First-principles data

formula, space group, case, method, remark, result
Co7B3, P6_3mc, "Fe on the Co site (site 1 of 3), 1 in 28", GGA-PBEsol, -, density of states within about 0.4 eV of the Fermi level 0.989 states/eV per atom; spin polarisation near the Fermi level -53.20 %; net spin moment of the cell 28.64 μB; largest spin moment on one atom 1.808 μB
Cd3Zn2S5, C2, "(100) surface, 8.9 Å film", r²SCAN, -, electron affinity 4.56 eV
WMo3Se4Te4, Pmm2, "neutral Se vacancy (next to 3 Mo), 24-atom cell, from the pure elements", DFT-LDA, doubtful: it includes the strain energy of another functional's geometry, defect formation energy 3.35 eV
Ba4Mg3Ag, P4/mmm, "Au on the Mg site (14-fold site), 1 in 12", r2SCAN+SOC, -, density of states within about 0.4 eV of the Fermi level 0.904 states/eV per atom
Pb2SnSeTe2, P3m1, "(11-20) surface, 6.7 Å film", SCAN, -, calculated smallest direct gap 0.972 eV
Ti3Ta2Ru4Co, P4mm, "neutral Ti-on-Ta antisite (site 1 of 2), 40-atom cell, from the pure elements", PET-OMat-S (machine-learned potential), -, defect formation energy -0.89 eV
SrPdSb, P63/mmc, "Sn substituting for Sb, 1 in 8", HSE, -, density of states within about 0.4 eV of the Fermi level 0.461 states/eV per atom
Rb2LaBiSe4, P2/m, -, HSE, -, lattice constant a 7.594 Å; lattice constant b 4.388 Å; lattice constant c 8.376 Å
stannite Cu2CdSiTe4, I-42m, "Ga substituting for Cu, 1 in 8", r²SCAN, doubtful, net spin moment of the cell 0.370 μB; largest spin moment on one atom 0.077 μB
BaFeRhAs2, I-4m2, "(100) surface, 7.9 Å film", HSE12, -, density of states within about 0.2 eV of the Fermi level 0.239 states/eV per atom; spin polarisation near the Fermi level 30.53 %; largest spin moment on one atom 3.326 μB
Zr4RhGa, I422, "(100) surface, 13.3 Å film", HSE, doubtful: it includes the strain energy of another functional's geometry, surface energy 1.90 J/m2
Ag2GeSSe2, Cmc2_1, "Sb on the Ge site, 1 in 6", r²SCAN, -, lattice constant a 12.22 Å; lattice constant b 7.145 Å; lattice constant c 6.783 Å; mean distance from the doped site to its 4 nearest neighbours 2.640 Å; change in volume per atom 0.996 %
Fe3CoNi, R3m, -, GGA-PBEsol, not the ground state, lowest optical phonon at the zone centre (negative if imaginary) 55.94 cm⁻¹
La2AuZnSi2, P-6m2, "(11-20) surface, 6.4 Å film", HSE, -, density of states within about 0.2 eV of the Fermi level 0.402 states/eV per atom
Ni5Al3, Cmmm, "Cu on the Al site (next to 4 Al and 8 Ni), 1 in 12", PET-OMat-S (machine-learned potential), -, substitution energy 1.17 eV
BaAu3Ge, -, "film, in (100) orientation,, about 12 Å thick (on the ordered crystal's own axes)", vdW-DF2, -, density of states within about 0.2 eV of the Fermi level 0.450 states/eV per atom
TaNb2Mo5, I4/mmm, "(100) surface, 11.2 Å film", HSE, -, work function 4.54 eV
NbTi3O8, Pmm2, "F on the O site (site 2 of 6), 1 in 16", GGA-PBEsol, -, substitution energy 0.57 eV
Ca3Zn, Pnma, "(010) surface, 9.9 Å film", r2SCAN+rVV10, -, surface energy 0.63 J/m2
NbSn2S6, R-3, -, r2SCAN+D3(BJ), -, energy of formation -0.75 eV/atom
AgZnInSe3, Cm, -, mBEEF, -, calculated widest gap near the Fermi level 0.484 eV; calculated gap between filled and empty levels 0.484 eV
Hf3Ge2, P4/mbm, -, GGA-PBEsol, -, density of states within about 0.4 eV of the Fermi level 0.650 states/eV per atom
UB2C, Pmma, "(001) surface, 12.2 Å film", HSE, doubtful: it includes the strain energy of another functional's geometry, surface energy 3.30 J/m2
ordered InAs0.375Sb0.625, P-1, "Te on the Sb site (site 3 of 3), 20% Te", r²SCAN, -, density of states within about 0.4 eV of the Fermi level 0.461 states/eV per atom
Ge2SbSe3, P-1, "Al on the Ge site (3-fold site), 1 in 12", HSE, -, density of states within about 0.4 eV of the Fermi level 0.172 states/eV per atom
NaScS2, R-3m, "(11-20) surface, 3.7 Å film", HISS, -, electron affinity 2.48 eV
D022 NbPd3, I4/mmm, "Ru on the Pd site (site 2 of 2), 1 in 27", r2SCAN+rVV10, -, density of states within about 0.4 eV of the Fermi level 0.490 states/eV per atom
Ag14InSn, P4/mmm, "neutral Ag monovacancy (site 1 of 5), 32-atom cell, from the pure elements", PET-OMat-S (machine-learned potential), -, defect formation energy 0.78 eV
Sr4Mg3, -, "film, in (110) orientation,, about 9 Å thick, with Ca for the outermost Mg", GGA-PBEsol, -, work function 2.67 eV
YAuSi, -, "film, in (001) orientation,, about 12 Å thick (on the ordered crystal's own axes), with Nd for the outermost Y", GGA-PBEsol, -, work function 2.71 eV
ZrCuSn, P-6m2, "(11-20) surface, 4.4 Å film", GGA-PBEsol, -, surface energy 1.51 J/m2
W4MoS7Se3, Cm, "neutral native W interstitial, 30-atom cell", SCAN+rVV10, -, calculated widest gap near the Fermi level 0.310 eV; calculated gap between filled and empty levels 0.000 eV